Computed values

| formula | space group | method | theoretical electronic band gap [eV] |
|---|---|---|---|
| Sc2SrO4 | C2/m | r2SCAN+D3(BJ) | 3.68 |